wurtzite GaN (space group P63mc), Ca on Ga's site next to Zn on Ga's site, in its lowest form at each charge
functional: DD-r2SCAN
remark: the pair may not be bound; not checked against measurements
lowest principal value of the elastic dipole (positive if it expands the crystal) (charge -2, Fermi level at the valence band top): 16.8 eV
middle principal value of the elastic dipole (positive if it expands the crystal) (charge -2, Fermi level at the valence band top): 17.1 eV
highest principal value of the elastic dipole (positive if it expands the crystal) (charge -2, Fermi level at the valence band top): 19.2 eV

alpha-Al2O3, Si replacing Al paired with Hf replacing Al, minimum-energy configuration at every charge state
functional: DD-r2SCAN
remark: not checked against measurements
lowest principal value of the elastic dipole (positive if it expands the crystal) (charge 0): 23.8 eV
middle principal value of the elastic dipole (positive if it expands the crystal) (charge 0): 30.9 eV
highest principal value of the elastic dipole (positive if it expands the crystal) (charge 0): 30.9 eV

monoclinic HfO2 (space group P21/c), Lu on Hf's site next to interstitial Li, in its lowest form at each charge
functional: HSEsol
remark: the supercell may bias an open shell's anisotropy; not checked against measurements
lowest principal value of the elastic dipole (positive if it expands the crystal) (charge +1, Fermi level at the valence band top): 4.2 eV
middle principal value of the elastic dipole (positive if it expands the crystal) (charge +1, Fermi level at the valence band top): 7.4 eV
highest principal value of the elastic dipole (positive if it expands the crystal) (charge +1, Fermi level at the valence band top): 15.4 eV

diamond cubic Si, S–vacancy pair, minimum-energy configuration at every charge state
functional: DD-r2SCAN
lowest principal value of the elastic dipole (positive if it expands the crystal) (charge +1, Fermi level at the valence band top): -23.0 eV
middle principal value of the elastic dipole (positive if it expands the crystal) (charge +1, Fermi level at the valence band top): -6.5 eV
highest principal value of the elastic dipole (positive if it expands the crystal) (charge +1, Fermi level at the valence band top): 2.5 eV